Simulation summary

* rutile titanium(IV) oxide (P4_2/mnm), (0 0 1)-oriented surface, 7.4 Å film: GGA-PBE (remark: doubtful: it includes the strain energy of another functional's geometry) γ_surf 1.54 J/m2 [experimental value: TiO2 (rutile, P42/mnm): mean surface energy = 2.2 J/m² (calorimetry)]
* Ta2NbN3 (P-62m), (10-10)-oriented surface, 17.7 Å film: GGA-PBE γ_surf 3.11 J/m2